Simulation summary

Within PBE, MoAg (Cmmm) is found to have a density of states within about 0.2 eV of the Fermi energy of 0.696 states/eV per atom and a Fermi velocity averaged over the Fermi surface of 5.575 10⁵ m/s.
Within PBEsol, Cd2SeTe (R-3m, No. 166) is found to have a density of states within about 0.2 eV of the Fermi energy of 0.305 states/eV per atom, a Fermi velocity averaged over the Fermi surface of 4.894 10⁵ m/s, a Voigt–Reuss–Hill shear modulus of 25.22 GPa, an isotropic Young's modulus in the Voigt–Reuss–Hill (VRH) scheme of 66.73 GPa, an elastic tensor component C11 of 92.99 GPa and an elastic tensor component C12 of 46.14 GPa.
Ru (Fm-3m) was studied in r2SCAN, where its density of states within about 0.2 eV of the Fermi energy equals 1.008 states/eV per atom and its Fermi velocity averaged over the Fermi surface equals 7.202 10⁵ m/s.
Ir2Ag2AlAs (P4mm, No. 99) was studied in PBE, where its density of states within about 0.2 eV of the Fermi energy equals 0.192 states/eV per atom.
TiTaCo6 (P4/mmm, No. 123) (uniaxially strained by +1.2% along [100]) was studied in PBEsol, where its density of states within about 0.2 eV of the Fermi energy equals 1.065 states/eV per atom.
Within PBEsol, LiGaGe (P63mc) (remark: doubtful) is found to have a density of states within about 0.2 eV of the Fermi energy of 0.082 states/eV per atom.
Within PW91, ZnHgTe2 (P4/mmm, No. 123) is found to have a density of states within about 0.2 eV of the Fermi energy of 0.435 states/eV per atom and a Fermi velocity averaged over the Fermi surface of 7.772 10⁵ m/s.
Ir5PdGe2Si (Amm2, No. 38) (under 3 GPa) was studied in LDA, where its density of states within about 0.2 eV of the Fermi energy equals 0.944 states/eV per atom.